DFT results

Calculations on Hf2InTe4 in P2/m, No. 10 with r2SCAN+rVV10 yield an indium electric field gradient (V_zz) of -3.00 ×10²¹ V/m², an EFG asymmetry parameter η at the In site of 0.24, an unsigned quadrupole coupling constant (QCC) of In of 56.0 MHz and a highest ν_NQR(In) of 9.29 MHz.
Calculations on Nb4C2SbP in P-6m2, No. 187 with DFT (r2SCAN) yield an unscreened free-carrier plasma energy ħω_p of 4.53 eV, a lowest unscreened intraband plasma energy over electric-field directions of 4.43 eV, an energy of the lowest plasmon mode of 20.82 eV, an absorptance averaged over the solar spectrum in the opaque limit of 41 %, a T_vis of a 10 nm film of 20 % and a width of the photon-energy range with hyperbolic dispersion of 0.00 eV.
With r2SCAN+U, we obtain for FeKRb2OF5 in I4mm, No. 107 an electron effective mass in the ab plane of 5.0 m_e and an electron effective mass m_e* along the c direction of 1.4 m_e.
With DFT (r2SCAN), we obtain for AlZrSc2O in P4/mmm, No. 123 an interband ε_2 at 0.5 eV of 26, an interband ε_2 at 0.75 eV of 22, an interband ε_2 at 1 eV of 20, an interband ε_2 at 1.25 eV of 18, an interband ε_2 at 1.5 eV of 15 and an interband ε_2 at 2 eV of 28.
Calculations on SrY2Te4 in Cmcm with r2SCAN+rVV10 yield an energy separation ΔE to the next valence band of 0.06 eV.
Calculations on Sn2GaSr in C2/c, No. 15 with DFT (r2SCAN) yield a CIE L* of 83, a CIE a* of -1, a CIELAB b* (+ yellow, − blue) of -1 and a CIELAB chroma of 1.
With r2SCAN+rVV10 shifted to the HSE06 gap, we obtain for In2PbTl2Cl6 in C2/m, No. 12 a long-wavelength index of refraction of 2.10, a high-frequency dielectric constant ε_∞ of 4.42, a refractive index at a wavelength of 589 nm of 2.22, an optical birefringence (λ → ∞) of 0.077, a birefringence (λ = 589 nm) of 0.124 and an optical absorption edge at 1 μm⁻¹ (direct transitions only) of 3.10 eV.
Calculations on Ga2InPd7 in I4/mmm, No. 139 with DFT (r2SCAN) yield an unscreened free-carrier plasma energy ħω_p of 4.54 eV, a lowest unscreened intraband plasma energy over electric-field directions of 4.14 eV, a −ε′/ε″ (633 nm) of 0.33, an absorptance averaged over the solar spectrum in the opaque limit of 36 %, a T_vis of a 10 nm film of 25 % and a width of the photon-energy range with hyperbolic dispersion of 0.00 eV.
Calculations on C30H22Co2N4O10 in P-1, No. 2 with r2SCAN+rVV10 yield a magnetic moment of 0.04 μB per atom.
Calculations on Ir4NiV5 in P4/mmm, No. 123 with DFT (r2SCAN) yield a first-neighbor distance r(V–Ni) of 2.56 Å and a first-neighbor distance r(V–Ir) of 2.62 Å.
With DFT (r2SCAN), we obtain for Sc3O2S2 in C2/m a 400–700 nm absorption cross section per volume of a sphere in water in the small-particle limit of 5.7 μm²/μm³ and a 700–1350 nm absorption cross section per volume of a sphere in water in the small-particle limit of 18 μm²/μm³.
With DFT (r2SCAN), we obtain for Nb2Hf in I4/mmm, No. 139 an average volume of hafnium atoms by Bader partitioning of 18.0 Å³ and an average volume of niobium atoms by Bader partitioning of 20.1 Å³.
With hybrid DFT (HSE06), we obtain for MgNiF6 in R-3 a theoretical band-gap energy of 4.17 eV.
Calculations on Ir4MgCa2P3 in P-4m2, No. 115 with DFT (r2SCAN) yield a calcium electric field gradient (V_zz) of 1.97 ×10²¹ V/m², an EFG asymmetry parameter η at the Ca site of 0.10, an unsigned quadrupole coupling constant (QCC) of Ca of 1.94 MHz, a highest ν_NQR(Ca) of 0.416 MHz, a magnesium electric field gradient (V_zz) of -0.52 ×10²¹ V/m² and an EFG asymmetry parameter η at the Mg site of 0.00.
With r2SCAN+rVV10, we obtain for C15H16N2O6 in P21, No. 4 an average Bader charge of C of 0.45 e, an average Bader charge of H of 0.11 e, an average Bader charge of O of -1.09 e and an average Bader charge of N of -0.99 e.
Calculations on Al10Fe2La in Cmcm, No. 63 with DFT (r2SCAN) yield a Curie–Weiss temperature of -304 K.